First-principles data

Formula & Space group & Case & Method & Remark & E$_{surf}$ [J/m²] \\
\hline
CdCu$_2$GeTe$_4$(112) surface & I$\bar{4}$2m & - & r²SCAN+rVV10 & may be polar & 0.51 \\
Al$_3$Ni$_4$Ta(211) surface & Im$\bar{3}$m & NM calculation & r²SCAN & - & 2.02 \\
MgK$_2$GeTe$_4$(100) surface & I$\bar{4}$2m & - & r²SCAN+rVV10 & - & 0.32 \\
In$_5$CuS$_8$(001) surface & P$\bar{4}$2m & - & r²SCAN & - & 0.23 \\